Simulation summary

PtAuAl3 (space group P3m1, #156), wavelength: 633, thickness: 10 by r²SCAN+rVV10 → lowest plasma energy E_p over electric-field directions 4.08 eV, optical reflectivity at a wavelength of 633 nm 46 %, negative of the ratio of the real to the imaginary part of the permittivity at 633 nm 0.00, color coordinate L* 76, CIELAB a* -3, b* 1
W8Os2C7 (space group R-3m), wavelength: 633, thickness: 10 by r2SCAN → lowest plasma energy E_p over electric-field directions 1.25 eV, optical reflectivity at a wavelength of 633 nm 45 %, negative of the ratio of the real to the imaginary part of the permittivity at 633 nm 0.00, color coordinate L* 75, CIELAB a* -2, b* -3
NiAs-type CuSn (space group P63/mmc), wavelength: 633, thickness: 10 by r²SCAN+rVV10 → lowest plasma energy E_p over electric-field directions 7.68 eV, optical reflectivity at a wavelength of 633 nm 78 %, negative of the ratio of the real to the imaginary part of the permittivity at 633 nm 0.84, color coordinate L* 92, CIELAB a* -2, b* 1